Simulation summary

- AuSb8 (space group P-3m1), wavelength: 633, thickness: 10: PBEsol mean absorption cross section per unit volume of a small sphere in water at wavelengths from 400 to 700 nm 6.5 μm² per μm³, mean absorption cross section per unit volume of a small sphere in water at wavelengths from 700 to 1350 nm 1.6 μm² per μm³, ⟨ε2^inter⟩ (λ = 800–2500 nm) 104.1
- pyrochlore WO3: r²SCAN magnetization M 0.00 Bohr magnetons per atom